[rev-vdW-DF2] In4N2PSb [R3m, #160]: density of states within about 0.2 eV of the Fermi energy = 0.206 states/eV per atom